Computed values

HSE06 hybrid DFT run on diopside (CaMgSi2O6), silicon vacancy (V_{Si}) finished: (2-/-) CTL above the VBM = 3.99 eV, (2-/-) CTL below the CBM = 3.02 eV, (3-/2-) CTL above the VBM = 4.03 eV, (3-/2-) CTL below the CBM = 2.98 eV, (4-/3-) CTL above the VBM = 4.56 eV, (4-/3-) CTL below the CBM = 2.45 eV
r2SCAN meta-GGA run on La3Ir0.25Ta0.75O7 (Cmcm, orthorhombic), random alloy finished: mixing energy per atom (ΔE_mix) = 0.6 meV atom⁻¹, symmetric Margules parameter W = 0.035 eV per shared site, net spin magnetization = 0.00 Bohr magnetons per atom, ρ = 7.21 g/cm^3, volume expansion relative to Vegard's rule = 0.3 %
r2SCAN+rVV10 with HSE06 band edges run on MgZnSe2 (I-42d, tetragonal), zinc antisite on the selenium site (Zn_{Se}), growth conditions most conducive to defect formation (remark: further charges may be stable) finished: formation energy E_f of the defect with charge +4 for a Fermi level at the top of the valence band = -0.36 eV, formation energy E_f of the defect with charge +3 for a Fermi level at the top of the valence band = -0.13 eV, formation energy E_f of the defect with charge +2 for a Fermi level at the top of the valence band = -0.09 eV, formation energy E_f of the defect with charge +1 for a Fermi level at the top of the valence band = 1.46 eV, formation energy E_f of the defect with charge 0 for a Fermi level at the top of the valence band = 3.18 eV, formation energy E_f of the defect with charge -1 for a Fermi level at the top of the valence band = 6.01 eV
r2SCAN with HSE06 band edges run on alpha-HfW2O8, oxygen interstitial (O_{i}), growth conditions most conducive to defect formation finished: defect formation energy with EF halfway between the VBM and CBM = 2.22 eV